First-principles data

At the r2SCAN level, a Ga atom (bonded to 4 O; 3.65 Å from the defect) at interstitial H (charge -1; as H on metal; nearest metals Zn at 1.7 Å, Zn at 1.8 Å, Ga at 3.0 Å, Ga at 3.0 Å and Zn at 3.2 Å) in a-InGaZnO4 (remark: such values missed their lab check; a learned potential made the glass; usually not the lowest form at this charge) shows a ⁷¹Ga quadrupolar coupling constant C_Q of -21.3 MHz and an electric-field-gradient (EFG) asymmetry η of 0.20.